Computed values

At the transition-state theory on optB88-vdW//r2SCAN+rVV10 level, the reaction O-[C3H9Si]* + MoCl5 → O-MoCl4* + [C3H9Si]Cl at a full inhibitor layer of (dimethylamino)trimethylsilane (bound by SiMe3(NMe2) + H* → SiC3H9* + C2H7N; 3.4 per nm²), less one molecule per cell, on Si(100)-(2×1), with one OH and one H on each dimer, and every OH on the same side of the row (1.18 nm² cell, gas at 10 Pa) (remark: not checked against measurements; an electron may have moved between the precursor and the surface; an unconfirmed saddle; its electronic state is in doubt; with estimated vibrations) shows a log10 of the rate constant of the reaction from the adsorbed state in s⁻¹ (400 °C) of -4.1.

According to transition-state theory on optB88-vdW//r2SCAN+rVV10, the reaction HfCp(NMe2)3 → Hf(C5H5)(NMe2)2* + NMe2* (HfCp(NMe2)3 = (cyclopentadienyl)tris(dimethylamido)hafnium) at a full inhibitor layer of hexanethiol (bound by HexSH → C6H13S* + ½ H2; 6.1 per nm²) on bare W(110) (1.48 nm² cell, gas at 10 Pa) (remark: not checked against measurements; a structure isn't fully relaxed; a surface atom is drawn up, over an unknown barrier; from a constrained structure, not a true saddle; with estimated vibrations) has a log10 of the rate constant of the reaction from the adsorbed state in s⁻¹ (250 °C) of -91.4.

At the transition-state theory on HSE06-D3(BJ)//r2SCAN+rVV10 level, the reaction O-H* + Hf(NMe2)4 → O-Hf(NMe2)3* + HNMe2 (Hf(NMe2)4 = tetrakis(dimethylamido)hafnium) at a full inhibitor layer of 1-hexyne (bound by BuCCH + OH* → C6H9* + H2O; 5.0 per nm²) on a-HfO2 with an OH site density of 6.7 sites/nm² (supercell area 1.19 nm², p_gas = 10 Pa) (remark: not checked against measurements; from a constrained structure, not a true saddle; one patch of a glass that a learned potential made; with estimated vibrations) shows a log10 of the rate constant of the reaction from the adsorbed state in s⁻¹ (250 °C) of -45.4.

At the transition-state theory on optB88-vdW//r2SCAN+rVV10 level, the reaction O-H* + AlMe2(OiPr) → O-AlMe(OiPr)* + CH4 (AlMe2(OiPr) = isopropoxodimethylaluminium) at a full inhibitor layer of (dimethylamino)trimethylsilane (bound by SiMe3(NMe2) + H* → SiC3H9* + C2H7N; 2.7 per nm²) on a-Al2O3 with an OH site density of 7.2 sites/nm² (supercell area 1.11 nm², p_gas = 10 Pa) (remark: not checked against measurements; one patch of a glass that a learned potential made; the slab has a lower form; with estimated vibrations) shows a log10 of the rate constant of the reaction from the adsorbed state in s⁻¹ (250 °C) of -0.2.

At the transition-state theory on rev-vdW-DF2//r2SCAN+rVV10 level, the reaction SiMe2(C2H4CF3)(NMe2) → C7H15F3NSi* + H* (by C-H scission, with the H going to the surface's N; SiMe2(C2H4CF3)(NMe2) = (dimethylamino)dimethyl(3,3,3-trifluoropropyl)silane) on clean TiN (100) facet (supercell area 1.16 nm², p_gas = 10 Pa) (remark: this method missed its lab check on sticking probabilities; crowded by its periodic images; with estimated vibrations) shows a log10 of the rate constant of the reaction from the adsorbed state in s⁻¹ (250 °C) of 3.1.

According to transition-state theory on rev-vdW-DF2//r2SCAN+rVV10, the reaction [C5H14NSi]* + Hf(OtBu)4 → OtBu* + [C5H14NSi]Hf(OtBu)3* (Hf(OtBu)4 = tetrakis(tert-butoxo)hafnium) at a full inhibitor layer of (dimethylamino)trimethylsilane (bound by SiMe3(NMe2) → SiC5H14N* + ½ H2; 1.9 per nm²) on clean ruthenium (0001) surface (supercell area 1.57 nm², p_gas = 10 Pa) (remark: not checked against measurements; a structure isn't fully relaxed; from a constrained structure, not a true saddle; with estimated vibrations) has a log10 of the rate constant of the reaction from the adsorbed state in s⁻¹ (250 °C) of -15.5.

According to transition-state theory on optB88-vdW//r2SCAN+rVV10, the reaction O-[C10H23Si]* + HfCp(NMe2)3 → O-Hf(C5H5)(NMe2)2* + [C10H23Si]NMe2 (HfCp(NMe2)3 = (cyclopentadienyl)tris(dimethylamido)hafnium) at a full inhibitor layer of (dimethylamino)dimethyl(octyl)silane (bound by SiMe2(nOct)(NMe2) + H* → SiC10H23* + C2H7N; 2.8 per nm²), less one molecule per cell, on a-SiO2 with an OH site density of 4.1 sites/nm² (supercell area 1.45 nm², p_gas = 10 Pa) (remark: not checked against measurements; one patch of a glass that a learned potential made; the reference layer relaxed to a lower form; the slab has a lower form; with estimated vibrations) has a log10 of the rate constant of the reaction from the adsorbed state in s⁻¹ (250 °C) of -19.1.

At the transition-state theory on rev-vdW-DF2//r2SCAN+rVV10 level, the reaction [C5H4N]* + Ru(tmm)(CO)3 → [C5H4N]Ru(tmm)(CO)2* + CO (Ru(tmm)(CO)3 = tricarbonyl(trimethylenemethane)ruthenium) at a full inhibitor layer of pyridine (bound by pyridine → C5H4N* + ½ H2; 4.7 per nm²) on clean copper (111) surface (supercell area 1.48 nm², p_gas = 10 Pa) (remark: not checked against measurements; from a constrained structure, not a true saddle; with estimated vibrations) shows a log10 of the rate constant of the reaction from the adsorbed state in s⁻¹ (250 °C) of -18.3 and a log10 of the reaction probability per collision (250 °C) of -32.8.